DFT results

Experiment gives bulk LaPt (Cmcm) a band gap of 0 eV (a metal, no gap). According to sX-LDA, the (1 1 0) LaPt surface in Fm-3m (8.4-Å-thick slab) has a calculated VBM–CBM gap of 0.0 eV.